Compound & System & Method & Remark & Formation energy relative to 0.5 perovskite BaTiO$_{3}$ + 0.5 perovskite BaZrO$_{3}$ [meV per formula unit] \\
\hline
BaTiO$_{3}$ (perovskite, 8 f.u. cell, 4 Zr in place of Ti) & single quasirandom configuration, fully relaxed at zero pressure & PBEsol & not checked against measurements & 39.4 \\